DFT results

| Formula | Space group | Method | Cell volume per atom [Å3/atom] |
|---|---|---|---|
| SrCu3Zn2 | P6/mmm | r²SCAN | 16.6 |
| ZnHTe | P3m1 | r²SCAN | 20.0 |